Calculated properties

Task: estimate the r2SCAN result for the (10-10) facet of Sn2ZnPt [P-3m1, no. 164] (slab thickness = 15.2 Å) (remark: doubtful: it includes the strain energy of another functional's geometry).
Answer: surface energy 0.73 J/m²

Task: estimate the PET-OMat-S (machine-learned potential) result for the (11-20) facet of CuPt-ordered GaInAs2 [R3m, no. 160] (slab thickness = 10.6 Å).
Answer: surface energy 0.45 J/m²